Calculated properties

V2FePt5 in Cmmm; MACE-MPA-0 (machine-learned potential); Hill shear modulus: 121.2 GPa; E_VRH: 312.1 GPa; highest phonon frequency at q = 0 for the cell used in the calculation: 218.9 cm-1; formation energy referenced to the I4/mmm phases of VPt3 and VFe3: -70.55 meV atom⁻¹; Poisson's ratio from the Hill-averaged bulk and shear moduli: 0.288; isotropic aggregate VP: 5.019 km s⁻¹